Calculated properties

* Co at the (11-23)[1-100] symmetric tilt grain boundary in hcp Ru, substituting for Ru, 3.63 solute atoms per nm²: LDA (remark: the solute changed the boundary's structure; the functionals differ on the solute's moment) magnetic moment at the Co solute site 0.62 μ_B